Crystal & Space group & Case & Theory & Remark & Result \\
\hline
alpha-quartz SiO2 & P3221 & B on Si's site next to P on Si's site, net spin 1 μB at charge -1 and 0 μB at charge -2, in a metastable form at charge -2 & DD-r²SCAN & one charge is never the lowest (negative U); the pair isn't bound at some charges; such values missed their lab check & vertical photoionization energy (electron release from charge -2) 4.83 eV; vertical emission energy if radiative (hole capture at charge -2) 5.75 eV \\
β-Ga$_{2}$O$_{3}$ & - & vacancy–H defect pair (v$_{Ga}$–H$_{i}$), Ga site type: 4 × O at mean 1.84 Å, spin polarization 1 μB at q = +1 and 2 μB at q = 0, metastable minimum used for q = +1 & HSE06 hybrid DFT & may be a broken-symmetry spin state; one charge is never the lowest (negative U); the spin is unsure; the host also self-traps holes; such energies were too low in their lab check & vertical photoionization energy (hole release from charge +1) 2.21 eV \\